## bismuth indate (space group R3c), Ga replacing In, 1 in every 8 substituted
optB88-vdW results
remark: doubtful: it includes the strain energy of another functional's geometry
ΔE_sub: -0.33 eV